First-principles data

Si(100)-(2×1) surface with two Cl per dimer (one on each atom) versus an amorphous SiO$_2$ surface with 4.1 OH sites per nm², initial uptake of PH3 with no inhibitor, at 10 Pa precursor
functional: transition-state theory on optB88-vdW//r2SCAN+rVV10 (no better than guessing on published processes)
remark: r2SCAN+rVV10 missed its lab check on sticking probabilities; first steps on ideal surfaces, not a film's selectivity; one patch of a glass that a learned potential made; the limits are for a further step that takes 1 s or no time; the slab has a lower form; this approach missed its lab check on selectivity
log10(uptake rate on Cl-terminated Si / uptake rate on SiO$_2$) at 400 °C (lower bound): 7.7
log10(uptake rate on Cl-terminated Si / uptake rate on SiO$_2$) at 500 °C (lower bound): 6.6
log10(uptake rate on Cl-terminated Si / uptake rate on SiO$_2$) at 600 °C (lower bound): 5.8
high end of the range of log10(rate of uptake on Si with Cl termination / rate on SiO$_2$) at 400 °C: 11.5
high end of the range of log10(rate of uptake on Si with Cl termination / rate on SiO$_2$) at 500 °C: 10.1
high end of the range of log10(rate of uptake on Si with Cl termination / rate on SiO$_2$) at 600 °C: 9.0